Calculated properties

4H-silicon carbide, P_C–Mg_Si complex, 4H polytype, charge 0, Cs but nearly C3v symmetry, atom: the defect's Mg, with 4 C and 1 P as neighbours
functional: r²SCAN
on-site force constant (stiffest axis, with all other atoms held): 18.0 eV/Å²
on-site force constant (middle axis, with all other atoms held): 13.6 eV/Å²
on-site force constant (softest axis, with all other atoms held): 12.1 eV/Å²

monoclinic hafnium oxide in P2₁/c, S_O–Lu_Hf complex, charge +3, at a 3-fold site of O, C1 symmetry, atom: the defect's S, with 2 O, 3 Hf and 1 Lu as neighbours
functional: r²SCAN
on-site force constant (stiffest axis, with all other atoms held): 41.9 eV/Å²
on-site force constant (middle axis, with all other atoms held): 30.8 eV/Å²
on-site force constant (softest axis, with all other atoms held): 21.7 eV/Å²